compound; symmetry; case; functional; remark; result
zircon-type HfSiO4; -; nearest-neighbor F_O–Ti_Hf pair, charge 0, spin 1/2, about Cs symmetry, nucleus: O with 1 Si at 1.62 Å, 1 Ti at 2.01 Å and 1 Hf at 2.21 Å, 2.01 Å from the atom with the most spin; PBEsol on HSE06 geometries; -; "¹⁷O isotropic hyperfine coupling constant 7.24 MHz; uniaxial hyperfine constant b of the oxygen-17 nucleus (A∥ = a + 2b) -1.61 MHz; spin density integrated over the atom's Voronoi cell 0.016 electrons"
gaseous Sn(O)Me2; -; name: dimethyloxotin; G0W0@ωB97X-D3(BJ)//ωB97X-D3(BJ); not checked against measurements; EB of occupied level 8 (numbered from the HOMO, degenerate levels grouped) 25.8 eV
*NH3 → *NH2 + *H on Ru(0001) predosed with fluorine to 11.8 atoms nm⁻²; -; supercell area of 1.02 nm²; RPBE//rev-vdW-DF2; not checked against measurements; ΔrE for separately adsorbed species 1.87 eV
splitting of Si(CH3)(OH)2–OSiH3 (a cluster mimicking low-k organosilica) at the Si–O bond by OH⁻ under aqueous conditions; -; with 6 extra explicit water molecules and 1 M etchant, via an associative route; LC-ωPBE-D3(BJ)/SMD//B3LYP-D4; "this method missed its lab check; the change with temperature is unreliable"; log10 of the pseudo-first-order Eyring rate constant per bond in s⁻¹ at 80 °C and 1 mol/L etchant 3.0
cubic BN (F-43m) with a 1.56% Si fraction on the N sublattice (1.3×10²¹ cm⁻³); -; regular array of uncharged dopant atoms, r2SCAN-optimized cell of the undoped host, site point group 3m, spin-orbit effects omitted; DFT-r2SCAN; "not checked against measurements; another form is close in energy, and other methods may prefer it"; "calculated mean energy of the second-lowest majority-spin impurity band in the gap above the valence band edge 1.59 eV; calculated lowest energy of the second-lowest majority-spin impurity band in the forbidden gap, measured from the valence-band maximum 1.45 eV; calculated upper band edge of the second-lowest majority-spin defect band in the gap, relative to the valence band top 1.78 eV; filling of the second-lowest majority-spin dopant-induced band in the gap 100 %; fraction on the silicon atom of the second-lowest majority-spin impurity band in the gap 26 %; share of the second-lowest majority-spin intragap impurity band carried by the host atoms adjacent to the Si dopant 31 %"
β-ZrF4 (-111) facet; -; reaction ZrI2* + 2 F* → Zr vacancy + ZrF2I2(g) at a top Zr atom (originally bonded to 6 F), 1.80 nm² supercell; HSE06-D3(BJ)//r2SCAN+rVV10; not checked against measurements; energy required for desorption of the etch product 2.06 eV
alpha-quartz SiO2; -; Re_Si, charge 0, spin 1/2, about C2 symmetry, nucleus: Re with 4 O at 1.86 to 1.89 Å, part of the defect and with the most spin; DD-PBE0 on HSE06 geometries; "transition-metal guests' couplings missed their lab check; the orbital term is left out, and may be large"; anisotropic ¹⁸⁷Re hyperfine constant b (A∥ = a + 2b) -231 MHz
rutile TiO2; P42/mnm, No. 136; Cr_Ti, spin state with total moment 2 μB for defect charge 0 and 3 μB for defect charge -1; HSE06 + one-dimensional multiphonon theory; "depends on the cell's size; the host also self-traps holes; near or past the s-wave limit, so it only shows fast capture; such values missed their lab check badly, and real capture can be far faster"; "hole trapping cross-section at room temperature, direct multiphonon mechanism, trap charge -1 before capture 5.5e-14 cm²; hole trapping cross-section at 150 K, direct multiphonon mechanism, trap charge -1 before capture 8.9e-14 cm²; hole trapping cross-section at 450 K, direct multiphonon mechanism, trap charge -1 before capture 4.1e-14 cm²; hole capture coefficient Cp at room temperature by direct multiphonon capture, initial charge state -1 4e-07 cm³/s; thermal activation energy of σp near 300 K, hole capture by the defect in charge state -1 -0.02 eV"
single Mo adatom on monolayer h-BN under 1.5% of biaxial tension; -; -; transition-state theory on HSE06//r2SCAN+rVV10; "the same calculation in r2SCAN+rVV10 missed its lab check on barriers; a barrier under about 0.01 eV isn't resolved; the prefactor is assumed, and may be tenfold off; only a scale, as the barrier is under 3 kT"; "hopping rate per path in the easiest direction at 25 °C 5.3e+12 s⁻¹; hopping rate per path in the easiest direction at 100 °C 6.9e+12 s⁻¹; hopping rate per path in the easiest direction at 250 °C 1e+13 s⁻¹; hopping rate per path in the easiest direction at 400 °C 1.3e+13 s⁻¹"
zircon-type ZrSiO4; -; nearest-neighbor Al_Si–H_i pair, charge -1, spin 1/2, about C1 symmetry, nucleus: Zr with 8 O at 2.17 to 2.34 Å and 1 H at 2.49 Å, with the most spin; DD-PBE0 on HSE06 geometries; "hardly checked against measurements for such a metal; this charge is never the stable one; much of the isotropic part may be the PAW potential's error; the isotropic part is numerically unsure by about 3 MHz; the orbital term is left out, and may be large; the isotropic part lacks core polarization"; ⁹¹Zr Fermi contact term A_iso 177 MHz
amorphous oxide of Ga and Zn in the atomic ratio 1:2; -; "O atom (bonded to 1 Ga and 2 Zn; to 1 Ga and 3 Zn without the defect; 1.45 Å from the defect) at interstitial H (charge -1; as a hydroxyl; nearest metals Zn at 2.2 Å, Zn at 2.4 Å, Zn at 2.5 Å, Zn at 2.6 Å and Zn at 2.7 Å)"; DFT-r2SCAN; "such values missed their lab check; a learned potential made the glass; metals trap two of the electrons, and in HSE06 such forms are almost never as stable as charge +1; includes a lasting rearrangement of the glass"; "C_Q(¹⁷O) -3.99 MHz; electric-field-gradient (EFG) asymmetry η 0.87"
dissociation step *CH3NC(CH3)NCH → *CH3CNCH + *CH3N on the (110) facet of CoSi2 terminated by both Co and Si; -; -; harmonic transition-state theory on optB88-vdW//rev-vdW-DF2; the same calculation in rev-vdW-DF2 missed its lab check on barriers; "log10 k_fwd (s⁻¹) at 200 °C 3.5; log10 k_fwd (s⁻¹) at 300 °C 5.1; log10 k_fwd (s⁻¹) at 400 °C 6.3; log10 of the reverse rate coefficient in s⁻¹ per surface site at 300 °C, for unit coverages of the reacting species 2.0"